Crystal; Space group; System; Theory; Remark; Result
half-Heusler HfIrBi; F-43m; electrons; r2SCAN+SOC; The undoped crystal's own electrons and holes change the coefficient by 10 μV/K or more up to 10¹⁹ per cm³ at 300 K, up to 10¹⁹ at 600 K and up to 10¹⁹ at 900 K, and the second set's often at heavier doping and lower temperature too. Those values hang on the gap, and on giving electrons and holes the same relaxation time. HSE06 gives these bands no gap; "Seebeck coefficient (1e+18 cm⁻³ doping, 900 K) -20 μV/K; Seebeck coefficient (1e+19 cm⁻³ doping, 900 K) -42 μV/K; Seebeck coefficient (1e+20 cm⁻³ doping, 900 K) -93 μV/K"
CuLaBaTeSe₂; Cmcm; electron carriers; HSE06+SOC; -; "Seebeck coefficient (1e+18 cm⁻³ doping, 900 K) -572 μV/K; Seebeck coefficient (1e+19 cm⁻³ doping, 900 K) -375 μV/K; Seebeck coefficient (1e+20 cm⁻³ doping, 900 K) -188 μV/K; Seebeck coefficient (1e+21 cm⁻³ doping, 900 K) -58 μV/K"
ordered GeSe₀.₅S₀.₅; Pmc2₁; electron carriers; r2SCAN+SOC; -; "Seebeck coefficient (1e+18 cm⁻³ doping, 900 K) -695 μV/K; Seebeck coefficient (1e+19 cm⁻³ doping, 900 K) -504 μV/K; Seebeck coefficient (1e+20 cm⁻³ doping, 900 K) -309 μV/K; Seebeck coefficient (1e+21 cm⁻³ doping, 900 K) -132 μV/K"
KAlAs2O7; P-1; electrons; r2SCAN+SOC; -; "Seebeck coefficient (1e+18 cm⁻³ doping, 900 K) -551 μV/K; Seebeck coefficient (1e+19 cm⁻³ doping, 900 K) -354 μV/K; Seebeck coefficient (1e+20 cm⁻³ doping, 900 K) -170 μV/K"
PtZnY₂O₆; P2₁/c; hole-type charge carriers; HSE06+SOC; -; "Seebeck coefficient (1e+18 cm⁻³ doping, 900 K) 757 μV/K; Seebeck coefficient (1e+19 cm⁻³ doping, 900 K) 559 μV/K; Seebeck coefficient (1e+20 cm⁻³ doping, 900 K) 361 μV/K; Seebeck coefficient (1e+21 cm⁻³ doping, 900 K) 168 μV/K"
ordered GaSb₀.₇₅As₀.₂₅; P4̄3m; electron carriers; r2SCAN+SOC; The undoped crystal's own electrons and holes change the coefficient by 10 μV/K or more up to 10¹⁹ per cm³ at 300 K, up to 10¹⁹ at 600 K and up to 10¹⁹ at 900 K, and the second set's often at heavier doping and lower temperature too. Those values hang on the overlap, and on giving electrons and holes the same relaxation time. r2SCAN can close a real gap. HSE06 gives these bands a gap of 0.27 eV; "Seebeck coefficient (1e+18 cm⁻³ doping, 900 K) -12 μV/K; Seebeck coefficient (1e+19 cm⁻³ doping, 900 K) -44 μV/K; Seebeck coefficient (1e+20 cm⁻³ doping, 900 K) -91 μV/K"
W₂Ba₃O₉; R3̄c; hole-type charge carriers; r2SCAN+SOC; The holes are so heavy that they may hop rather than move in bands, which the calculation assumes; "Seebeck coefficient (1e+18 cm⁻³ doping, 900 K) 786 μV/K; Seebeck coefficient (1e+19 cm⁻³ doping, 900 K) 588 μV/K; Seebeck coefficient (1e+20 cm⁻³ doping, 900 K) 390 μV/K; Seebeck coefficient (1e+21 cm⁻³ doping, 900 K) 192 μV/K"
ScCoC2; P4/nmm; holes; r2SCAN+SOC; The undoped crystal's own electrons and holes change the coefficient by 10 μV/K or more up to 10²⁰ per cm³ at 300 K, up to 10²¹ at 600 K and up to 10²¹ at 900 K, and the second set's often at heavier doping and lower temperature too. Those values, of which some even have their sign reversed, hang on the overlap, and on giving electrons and holes the same relaxation time. r2SCAN can close a real gap; "Seebeck coefficient (1e+18 cm⁻³ doping, 900 K) -14 μV/K; Seebeck coefficient (1e+19 cm⁻³ doping, 900 K) -14 μV/K; Seebeck coefficient (1e+20 cm⁻³ doping, 900 K) -13 μV/K; Seebeck coefficient (1e+21 cm⁻³ doping, 900 K) -4 μV/K"